First-principles data

compound & space group & case & theory & remark & result \\
\hline
monoclinic HfO2 & P21/c & Sc on Hf's site next to interstitial Li, charge +1, spin 1/2, about C1 symmetry, nucleus: O with 1 Li at 2.07 Å, 2 Hf at 2.08 to 2.16 Å and 1 Sc at 2.10 Å, 2.62 Å from the atom with the most spin & HSE06 & - & net p spin on the atom (in its PAW sphere) 0.072 electrons \\
interstitial C atom beneath the W(100) surface & - & 1.2 C atoms/nm², lowest-energy site within 2.15 Å below the surface & rev-vdW-DF2 & - & largest displacement of a host atom 1.05 Å; strain energy of the host lattice 1.84 eV \\
4H-SiC & P63mc & interstitial Ru, 4H polytype, charge -1, spin 1/2, about C1 symmetry, nucleus: Ru with 4 C at 2.00 to 2.17 Å and 6 Si at 2.16 to 2.48 Å, part of the defect and with the most spin & PBEsol on HSE06 geometries & not checked against measurements & quadrupole coupling eQVzz/h of ¹⁰¹Ru 92.4 MHz \\
amorphous 2:3:1 indium-gallium-zinc oxide & - & O atom (bonded to 1 In and 2 Ga; to 1 In and 3 Ga without the defect; 3.65 Å from the defect) at interstitial H (charge -1; as a hydroxyl; nearest metals Ga at 2.3 Å, Zn at 2.5 Å, In at 2.6 Å, Ga at 3.1 Å and In at 3.1 Å) & r²SCAN & such values missed their lab check; a learned potential made the glass; metals trap two of the electrons, and in HSE06 such forms are almost never as stable as charge +1; includes a lasting rearrangement of the glass & quadrupole coupling C_Q of ¹⁷O 5.80 MHz; field-gradient asymmetry η 0.11 \\
the aqueous cleavage of the Ge-O bond of Ge(OH)F2-OSiH3 (a cluster model of SiGe's oxide) by HF2⁻ & - & 3 further explicit waters, etchant at 1 mol/L, associative path & ωB97M-V/C-PCM//B3LYP-D4 & this method missed its lab check & Gibbs energy barrier at 25 °C (largest rise from the reactants or any minimum reached first, even off the path) 42.8 kJ/mol; log10 of the Eyring rate per bond in s⁻¹ (25 °C, 1 mol/L of etchant) 5.3 \\
aqueous cleavage of the Ga-O bond of Ga(OH)2(H2O)-OSn(OH)3 (a cluster model of an oxide of In, Ga, Zn or Sn, such as IGZO or ITO) by acid hydrolysis with H3O⁺ & - & explicit solvation by 3 extra waters, 1 molar etchant, hydrolytic mechanism & r²SCAN-D4/SMD//B3LYP-D4 & this method missed its lab check; a structure keeps a stray imaginary mode; includes the metal's uptake of water; the metal may hold too few waters; forms with a further bridge, which can be much lower, were left out & Gibbs energy of the reactant complex relative to the separated reactants (25 °C) -84.6 kJ/mol \\
cubic Sc$_2$O$_3$ & No. 206 & defect pair of a substitutional Zr impurity at the Sc site and a substitutional Zr impurity at the Sc site (ZrSc–ZrSc), charge state -2, at the Sc site coordinated by 6 O at 2.08–2.16 Å & r²SCAN & such values missed their lab check, which had only other elements & initial-state Sc 2p binding-energy shift from the perfect crystal (one atom 2.7 Å from the defect's centre) -0.59 eV; initial-state Sc 2p binding-energy shift from the perfect crystal (one atom 2.9 Å from the defect's centre) -1.02 eV; initial-state Sc 2p binding-energy shift from the perfect crystal (one atom 3.0 Å from the defect's centre) -1.05 eV; initial-state Sc 2p binding-energy shift from the perfect crystal (one atom 3.2 Å from the defect's centre) -0.67 eV; initial-state Sc 2p binding-energy shift from the perfect crystal (one atom 3.6 Å from the defect's centre) -0.48 eV; initial-state Sc 2p binding-energy shift from the perfect crystal (one atom 3.7 Å from the defect's centre) -0.42 eV \\
gas-phase ligand-exchange reaction HfCl$_4$ + BBr$_3$ → HfBrCl$_3$ + BBr$_2$Cl & - & - & transition-state theory with Eckart tunneling on PBE0-D3(BJ)//ωB97X-D3(BJ) & not checked against measurements & log10 of the rate constant in cm³ molecule⁻¹ s⁻¹ (100 °C, high-pressure limit) -15.8; log10 of the rate constant in cm³ molecule⁻¹ s⁻¹ (200 °C, high-pressure limit) -15.6; log10 of the rate constant in cm³ molecule⁻¹ s⁻¹ (300 °C, high-pressure limit) -15.5; log10 of the rate constant in cm³ molecule⁻¹ s⁻¹ (400 °C, high-pressure limit) -15.4 \\
amorphous In-Zn oxide (In:Zn = 5:1) & - & In atom (bonded to 5 O; 3.29 Å from the defect) at interstitial H (charge -1; as a hydroxyl; nearest metals In at 2.6 Å, In at 2.6 Å, In at 2.7 Å, Zn at 2.9 Å and In at 2.9 Å) & HSE06 on r²SCAN geometries & such values missed their lab check, which had only other elements; a learned potential made the glass; it may ionize in a larger cell; metals trap two of the electrons, and in HSE06 such forms are almost never as stable as charge +1; includes a lasting rearrangement of the glass & quadrupole coupling C_Q of ¹¹⁵In -188 MHz \\
amorphous ternary oxide containing indium and zinc in a mole ratio of 2 to 1 & - & O atom (bonded to 4 In; 3.75 Å from the defect) at an O vacancy (charge +2; the missing O was bonded to 3 In; nearest metals In at 2.0 Å, In at 2.0 Å, In at 2.2 Å, In at 3.4 Å and In at 3.4 Å) & HSE06 on r²SCAN geometries & such values missed their lab check; a learned potential made the glass; the sign means little, as η is near 1 & quadrupole coupling C_Q of ¹⁷O 2.54 MHz \\
the first transition state in the aqueous cleavage of the Sn-O bond of Sn(OH)-OSnOH (a cluster model of SnO) by HCl & - & 3 further explicit waters, etchant at 1 mol/L, its parts already together, a path on which the metal first binds the new group; at this point: Sn-Cl forms, Sn-O breaks and H transfer & ωB97M-V/SMD//B3LYP-D4 & - & Sn-O Wiberg bond order (bond to the leaving group) 0.49; intrinsic atomic orbital charge on the central Sn 1.10 e; intrinsic atomic orbital charge on the leaving O -0.86 e; Sn-Cl Wiberg bond order (forming bond) 0.21 \\
excess Mo atom in non-crystalline Na$_2$Si$_2$O$_5$ & - & defect charge 0, ensemble average over cells & PBEsol on r²SCAN geometries & not checked against measurements; a learned potential made the glass; a lower path may be missing; a saddle is unconfirmed; an electronic state is unsure & barrier to migrate 10 Å from its lowest site 3.89 eV \\
F-terminated Si$_{0.5}$Ge$_{0.5}$(100)-(2×1) surface with one F per dimer atom & - & etch step F2(g) → F (on a further Ge) + F (on a further Si), with the surface's Ge-Si parted (the first reaction of F2 near the Si-Ge back bond of (*Ge)SiF3; once the site has reacted with 2 F2), near the site: one Ge atom starts bonded to Si at 2.36, Ge at 2.43, Ge at 2.44, Ge at 2.45 Å, 1.22 nm² cell & rev-vdW-DF2//r²SCAN+rVV10 & r2SCAN+rVV10 missed its lab check on barriers; another bond may react more easily; one random arrangement of the alloy; the saddle may be that of another motion & activation barrier (from the adsorbed state) 0.08 eV; transition-state energy (relative to the separated reactants) -0.02 eV; reverse barrier 7.15 eV; overall barrier (largest rise from any state to a later one) 0.08 eV \\
fluorine substituting for oxygen in amorphous gallium zinc oxide with Ga:Zn = 1:2 & - & fluoride-type F with nearest neighbors Ga and Zn at 1.95 and 2.12 Å, defect in the +1 state & r²SCAN & a learned potential made the glass & highest harmonic wavenumber of the defect's atoms, with the host held 365 cm-1; Bader charge of that F -0.80 e \\
Ga1 In1 O4 Zn1 & No. 10 & defect pair of a F interstitial defect and a F interstitial defect (F$_\text{i}$–F$_\text{i}$), cation-ordered cell, M = 1 μB at charge -1, M = 0 μB at charge -2, metastable structure in charge state -2 & DD-r²SCAN & one charge is never the lowest (negative U); such values missed their lab check & relaxation energy (charge -1, from the geometry of charge -2) 1.23 eV; Huang Rhys factor (charge -1, from the geometry of charge -2) 36; effective phonon energy (charge -1, along the -1/-2 configuration coordinate) 30 meV; relaxation energy (charge -2, from the geometry of charge -1) 1.37 eV; Huang Rhys factor (charge -2, from the geometry of charge -1) 37; effective phonon energy (charge -2, along the -1/-2 configuration coordinate) 34 meV \\
gaseous CoCp(chd) & - & name: (1,3-cyclohexadiene)(cyclopentadienyl)cobalt & binary-encounter-Bethe (BEB) theory on G0W0 levels//ωB97X-D3(BJ) & not checked against measurements & total electron-impact ionization cross section at 8 eV 0.182 Å²; total electron-impact ionization cross section at 10 eV 1.22 Å²; total electron-impact ionization cross section at 12 eV 2.65 Å²; total electron-impact ionization cross section at 15 eV 5.97 Å²; total electron-impact ionization cross section at 20 eV 12.4 Å²; total electron-impact ionization cross section at 30 eV 22.1 Å² \\
hydrolysis of the Si–Ge bond in the SiGe cluster model Si(OH)$_3$-Ge(GeH$_3$)$_3$ by H2O in aqueous solution & - & associative mechanism, in pure water, 3 extra water molecules treated explicitly & ωB97M-V/SMD//B3LYP-D4 & this method missed its lab check; the change with temperature is unreliable; ωB97M-V's barriers for Ge and SiGe are far above those from measured etch rates & Gibbs energy barrier at 80 °C (largest rise from the reactants or any minimum reached first) 70.9 kJ/mol; log10 of the Eyring rate per bond in s⁻¹ (80 °C, in pure water) 2.4; Gibbs energy barrier at 160 °C (largest rise from the reactants or any minimum reached first) 85.6 kJ/mol; log10 of the Eyring rate per bond in s⁻¹ (160 °C, in pure water) 2.6 \\
otherwise clean (11-20)-oriented InN surface & - & reaction CH3* → CH2* + H* (decomposition of an adsorbed fragment; the group's H moves to a surface N atom that is three or more bonds from its site, and its C atom bonds to a surface In atom that is two bonds from its site) at two bonded surface atoms (In-CH3 and N-H), in-plane supercell area 1.40 nm² & rev-vdW-DF2//r²SCAN+rVV10 & not checked against measurements & reaction energy 0.78 eV; reaction energy (to the product, at the best site found) -0.76 eV \\
amorphous ternary oxide containing gallium and zinc in a mole ratio of 1 to 1 & - & O atom (neighbours Ga at 1.84 Å (which has 4 O), Ga at 1.85 Å (4 O), Zn at 1.93 Å (4 O); 3.76 Å from the defect) at an O vacancy (charge +2; the missing O was bonded to 2 Ga and 1 Zn; nearest metals Ga at 1.9 Å, Zn at 2.0 Å, Ga at 2.7 Å, Ga at 3.3 Å and Zn at 3.4 Å) & LAK with a full core hole on r²SCAN geometries & such values missed their lab check; a learned potential made the glass & shift of the onset of the O K-edge absorption (relative to the same atom without the defect) -0.35 eV; shift of the centroid of the O K-edge absorption (relative to the same atom without the defect) 0.41 eV \\
clean Mo(110) & - & I atom (bonded to H, and to 2 Mo of the surface) of intact adsorbed HI, surface concentration Γ = 0.89 nm⁻² & r²SCAN+rVV10 & at best metastable, as a reacted form is lower & bond length I-H 1.71 Å; shortest bond length I-Mo (to the surface) 2.80 Å; longest bond length I-Mo (to the surface) 2.84 Å; height above the adsorbate-free surface's top heavy atom 2.5 Å \\
amorphous 1:3:6 indium-gallium-zinc oxide & - & O atom (bonded to 1 In, 1 Ga and 1 Zn; 2.76 Å from the defect) at an O vacancy holding one H (charge +1; as H on metal; the missing O was bonded to 1 In, 1 Ga and 2 Zn; nearest metals Zn at 1.9 Å, Zn at 2.0 Å, Ga at 2.4 Å, In at 2.4 Å and Zn at 2.9 Å) & HSE06 on r²SCAN geometries & such values missed their lab check; a learned potential made the glass & quadrupole coupling C_Q of ¹⁷O 5.74 MHz \\
reaction H$_2$O* + Cl* → HCl* + OH* on Al/Cu-terminated η2-CuAl(001) (axes b < c < a) & - & - & harmonic transition-state theory on r²SCAN+rVV10//rev-vdW-DF2 & the same calculation in rev-vdW-DF2 missed its lab check on barriers & log10 of the backward rate constant in s⁻¹ (300 °C, per site at unit coverages) 12.4 \\
Co(CH$_2$CHCH$_2$)(CO)$_3$ adsorbed on the H-precovered (15.4 nm⁻²), Co/Si-terminated CoSi(100) surface & - & slab cell with a surface area of 1.56 nm² & rev-vdW-DF2 & this method missed its lab check on clean surfaces; an adsorbed state may be short-lived & adsorption energy (negative if bound) -0.80 eV; change in adsorption energy from the clean surface (positive if weaker) 1.20 eV \\
sapphire (Al$_2$O$_3$) & - & defect pair of a substitutional C impurity at the O site and a substitutional Y impurity at the Al site (CO–YAl), charge +3, spin 1/2, about C1 symmetry, nucleus: Y with 9 O at 2.01 to 3.01 Å and 1 C at 2.31 Å, part of the defect, 2.31 Å from the atom with the most spin & HSE06 & - & net spin on the atom (in its Voronoi cell) 0.038 electrons; net s spin on the atom (in its PAW sphere) 0.003 electrons; net p spin on the atom (in its PAW sphere) 0.012 electrons; net d spin on the atom (in its PAW sphere) 0.041 electrons; net f spin on the atom (in its PAW sphere) 0.006 electrons \\